Simulation summary

compound & space group & case & theory & remark & total spin magnetic moment of the cell [μB] & largest local magnetic moment (spin contribution) [μB] \\
\hline
FeK$_2$O$_6$I & Fm$\bar{3}$m, no. 225 & neutral oxygen-site vacancy, supercell of 40 atoms & rVV10 & not the ground state; doubtful: the moment doesn't fit the electron count, so bands are partly filled on this k-mesh & 19.54 & 3.879 \\